DFT results

1. clean ruthenium (0001) surface, reaction Si(OH)(OtBu)3 → C12H27O4Si* + H* (by O-H scission; Si(OH)(OtBu)3 = tris(tert-butoxy)(hydroxy)silane), 1.01 nm² surface unit cell: r2SCAN+rVV10 (remark: crowded by its periodic images) partial charge of the reacting O atom at the transition state from Bader analysis -1.39 e, partial charge of the reacting H atom at the transition state from Bader analysis 0.18 e
2. 4H-SiC, B–B complex (B_C–B_C), 4H polytype, charge +1, spin 1/2, on the quasi-cubic site of C and the quasi-cubic site of C, about C1 symmetry, nucleus: Si with 3 C at 1.88 to 1.89 Å and 1 B at 1.97 Å, 1.97 Å from the atom with the most spin: DFT-HSE06 (remark: probably depends on the cell's size; the isotropic part lacks core polarization) isotropic HFCC of ²⁹Si 15.0 MHz, A_dip(²⁹Si) (A∥ = A_iso + 2A_dip) -6.83 MHz